Computed values

At the r²SCAN ΔSCF on r²SCAN+rVV10 geometries level, a surface Ti atom (bonded to 5 O, and to N of the adsorbate; 1.5 Å below the adsorbate-free surface's top heavy atom; one of 2 alike) beside intact adsorbed Hf(NMe2)4 on hydroxylated anatase TiO<sub>2</sub>(001) at a terminal OH coverage of 4.7 nm⁻² (coverage 0.78 per nm²) (remark: its lab check passed, but had no case like this; the real surface's full reconstruction is left out; at best metastable, as a reacted form is lower; less sure for a transition metal in a compound) shows an initial-state contribution to the Ti 2p3/2 core-level shift relative to the substrate peak of -0.24 eV.